Simulation summary

We ran PBEsol on InTi₄NiSe₈ (indium titanium nickel selenide) (space group F4̄3m) and found that its frequency of the lowest Γ-point optical mode (negative values denote imaginary frequencies) is 70.13 cm⁻¹.
When Al₆BAs₇ (space group R3m) is calculated with HSE06, the calculated lowest direct band-gap energy E_dir is 1.088 eV.
When Ba₃SnTe₄ (barium tin telluride) (space group Pmm2) is calculated with PBEsol, the mean atomic volume is 39.9 Å³ per atom.
We ran PBEsol on Li₅NI₂ (space group Immm) and found that its Debye temperature Θ_D from the average sound velocity is 255.9 K.
When Hf₃CdHg₂Ga₆ intermetallic (space group C2/m) is calculated with r2SCAN, the mean atomic volume is 18.0 Å³ per atom.
When V₃MoC₄ (vanadium molybdenum carbide) (space group I4/mmm) is calculated with revTPSS, the calculated electronic band gap is 0.00 eV.
When CO₂ (space group R3̄c) is calculated with LDA, the electron band mass is 0.74 mₑ.
We ran r2SCAN on Nb2Cr3Mo (space group R-3m) and found that its mean atomic volume is 14.6 Å³ per atom.
When ZnSnO₃ (zinc tin oxide) (space group R32) is calculated with PBEsol, the bulk elastic modulus is 171 GPa.
We ran GW (G0W0@r2SCAN) on Ag₂ZnSiSSe₃ (space group Cm) and found that its calculated lowest direct band-gap energy E_dir is 1.920 eV.
When La3Cu2Ga2 (space group C2/m) is calculated with r2SCAN, the near-Fermi-level density of states (DOS, window half-width ≈ 0.2 eV) is 0.758 states/eV per atom.
When MgCuAgI₄ (magnesium copper silver iodide) (space group Aem2) is calculated with PBEsol, the ΔE_f is -0.69 eV/atom.